First-principles data

Within PBEsol on r2SCAN geometries, 1/3[-12-10](10-10) slip in osmium in P6<sub>3</sub>/mmc, No. 194 (under 3% tensile strain along the plane's normal, counting the work against that constant stress) (remark: not checked against measurements; the true top may lie between two points) is found to have a unstable stacking fault energy (also relaxed sideways) of 1111 mJ/m². Within r²SCAN, polar orthorhombic (Pca21) Hf<sub>0.5</sub>Zr<sub>0.5</sub>O<sub>2</sub> ((001) film at -3% biaxial strain, one quasi-random Hf16Zr16O64 cell, uniform polarization reversal through the tetragonal structure) (remark: the same calculation in r2SCAN+rVV10 missed its lab check; real films switch at far lower fields) is found to have an intrinsic coercive field from the path's steepest slope (forward) of 16.7 MV/cm and an intrinsic coercive field from the path's steepest slope (backward) of 16.5 MV/cm. Within LAK on r2SCAN geometries, an O atom (bonded to 1 In and 2 Ga; 3.76 Å from the defect) at interstitial H (charge +1; as a hydroxyl; nearest metals In at 2.5 Å, In at 2.5 Å, Zn at 2.6 Å, In at 2.7 Å and In at 2.7 Å) in a-InGaZnO<sub>4</sub> (low density, 4.75 g/cc) (remark: such values missed their lab check; a learned potential made the glass) is found to have a quadrupole coupling C_Q of ¹⁷O of 4.87 MHz. Within TASK on r2SCAN geometries, Ge-site-doped SiGe (F-43m) with 2.2×10²⁰ Al atoms per cm³ (0.926% of that sublattice) (ordered alloy, periodic array of neutral dopants, at the undoped r2SCAN lattice, no spin-orbit coupling) (remark: the same calculation in HSE06 missed its lab check) is found to have an optical effective mass of the holes of 0.268 m_e and a unscreened plasma energy of 1.06 eV. Within HSE, La<sub>W</sub> in tungstenite (tungsten disulfide) in P6<sub>3</sub>/mmc, No. 194 (remark: a charge may not be stable; not checked against measurements) is found to have a lowest stable charge of -3 e. An O atom (bonded to 1 Ga and 3 Zn at 1.91 to 1.98 Å) in amorphous gallium zinc oxide with an atomic Ga:Zn ratio of 1:1 (defect-free, quenched sample 1) was studied in r2SCAN with semicore states (remark: such values missed their lab check; a learned potential made the glass), where its quadrupole coupling C_Q of ¹⁷O equals 1.84 MHz. Within LAK on r2SCAN geometries, a Zn atom (bonded to 4 O; 3.29 Å from the defect) at interstitial H (charge -1; as a hydroxyl; nearest metals In at 2.5 Å, In at 2.6 Å, In at 2.8 Å, Zn at 2.8 Å and Ga at 3.0 Å) in amorphous phase of In-Ga-Zn-O with 1:1:2 cation stoichiometry (remark: such values missed their lab check; a learned potential made the glass; metals trap two of the electrons, and in HSE06 such forms are almost never as stable as charge +1; includes a lasting rearrangement of the glass; the sign means little, as η is near 1) is found to have a quadrupole coupling C_Q of ⁶⁷Zn of 43.7 MHz. Within rev-vdW-DF2//r2SCAN+rVV10, the etch step (*N)2SiF2 + HF(g) → (*N)SiF3 + *NH (HF breaking the Si-N back bond; once the site has reacted with 1 HF) on amorphous Si3N4 with 4.3 F and 4.3 NH per nm² (at the Si that starts bonded to F at 1.58, F at 1.58, N at 1.72 and N at 1.74 Å, whose 1.72 Å bond breaks, 1.16 nm² cell) (remark: not checked against measurements; one patch of a glass that a learned potential made; one site of one small amorphous model; the surface is metastable, as it has a lower form) is found to have an adsorption energy before reaction (negative if bound) of -0.41 eV and a reaction energy (from the separated reactants to the product, at the best site found) of -1.30 eV. Within HSE06 on r2SCAN geometries, an O atom (bonded to 3 Ga at 1.87 to 1.93 Å) (the lower in coupling of 2 such) in amorphous Ga<sub>2</sub>O<sub>3</sub> (defect-free, quenched sample 4) (remark: such values missed their lab check; a learned potential made the glass) is found to have a quadrupole coupling C_Q of ¹⁷O of 3.92 MHz. Within r²SCAN, tantalum in Im-3m, No. 229 (under a constant hydrostatic tension of 2 GPa, in tension along [111], other stresses relaxed, stress and strain counted from the hydrostatic state) (remark: the structure may change to another form before the highest stress; past the first instability in r2SCAN) is found to have a transverse strain (perpendicular to the load and to [1-10], at 35% tensile strain) of -8.2 %, a transverse strain (perpendicular to the load and to [1-10], at 37.5% tensile strain) of -8.6 %, a transverse strain (perpendicular to the load and to [1-10], at 40% tensile strain) of -9.1 % and a transverse strain (perpendicular to the load and to [1-10], at 42.5% tensile strain) of -9.7 %. Within HSE06 on r2SCAN geometries, an O atom (bonded to 1 Ga and 3 Zn; 3.44 Å from the defect) at an O vacancy (charge 0; the missing O was bonded to 4 Zn; nearest metals Zn at 1.7 Å, Zn at 1.9 Å, Zn at 1.9 Å, Zn at 3.0 Å and In at 3.4 Å) in amorphous phase of In-Ga-Zn-O with 1:1:4 cation stoichiometry (remark: such values missed their lab check; a learned potential made the glass) is found to have a quadrupole coupling C_Q of ¹⁷O of 3.47 MHz. Within r2SCAN+rVV10, Dy-substituted AlN in the rocksalt structure (Dy cation-site fraction 4.17%) (stress-free, one quasi-random Al46Dy2N48 cell) is found to have an effective coordination number of Al of 5.9, a mean bond length of Al of 2.032 Å, an effective coordination number of Dy of 6.0, a mean bond length of Dy of 2.212 Å, an effective coordination number of N of 5.9 and a mean bond length of N of 2.036 Å. wurtzite AlN with Zn on 16.7% of the cation sites and Hf on 16.7% of the cation sites ((0001) film at +3% biaxial strain, one quasi-random Al32Zn8Hf8N48 cell, single domain) was studied in r2SCAN+rVV10, where its clamped-ion piezoelectric constant e33 equals -0.39 C/m², its internal-strain part of the piezoelectric constant e33 equals 3.43 C/m² and its clamped-ion elastic constant C33 equals 375 GPa. The reaction O-H* + Hf(MeCp)2Me2 → O-Hf(MeCp)2Me* + CH4 (Hf(MeCp)2Me2 = dimethylbis(methylcyclopentadienyl)hafnium) on OH-terminated amorphous TiO<sub>2</sub> (4.1 OH nm⁻²) (1.46 nm² cell, gas at 10 Pa) was studied in transition-state theory on rev-vdW-DF2//r2SCAN+rVV10 (remark: this method missed its lab check on sticking probabilities; one patch of a glass that a learned potential made), where its log10 of the net rate per site in s⁻¹, ignoring competing reactions (150 °C) equals 4.1, its log10 of the net rate per site in s⁻¹, ignoring competing reactions (250 °C) equals 4.0, its log10 of the net rate per site in s⁻¹, ignoring competing reactions (350 °C) equals 3.4 and its log10 of the net rate per site in s⁻¹, ignoring competing reactions (450 °C) equals 2.7. Within HSE06 ΔSCF on r2SCAN+rVV10 geometries, a surface N atom (bonded to 2 H and Al, and to Hf of the adsorbate; donating 2 H bonds to N; level with the adsorbate-free surface's top heavy atom) beside the adsorbed product of the step N-H* + N-Hf(NH2)3* → (N)2Hf(NH2)2* + NH3 (earlier: HfCl4 binds at N-H and loses Cl as HCl, then NH3 replaces the grafted group's Cl with NH2, releasing HCl (three times)) on AlN (10-10) face with all top aluminum sites singly occupied by NH<sub>2</sub> and all top nitrogen sites singly occupied by hydrogen (coverage 1.08 per nm²) (remark: its lab check passed, but had no case like this; the product may have lower forms) is found to have a core-level N 1s binding energy (from the vacuum level of the adsorbate-free surface, calibrated to one measured line) of 402.41 eV and a core-level N 1s binding-energy shift (relative to the substrate's own line) of 1.47 eV. Substitutional Co on the Mo site at a stacking fault on the (110) plane in molybdenum disilicide in I4/mmm, No. 139 (with a shift of 1/4[1-11]) was studied in RPBE on r2SCAN geometries (remark: not checked against measurements; this method finds another magnetic state), where its segregation energy (on the site nearest the fault plane, negative if bound) equals 0.195 eV and its segregation energy (on the lowest site near the fault, negative if bound) equals 0.003 eV.